DFT results

| Crystal | Space group | Functional | net magnetic moment μ [μ_B/atom] |
|---|---|---|---|
| Bi2Na3K3 | P4/nmm, #129 | r2SCAN+rVV10 | 0.00 |
| Ti4Cu3Na5O12 | C2/m, #12 | r2SCANh | 0.00 |
| Al3LiSi6 | Pmma, #51 | r2SCAN | 0.00 |
| LaGaN2 | Pbca | r2SCAN | 0.00 |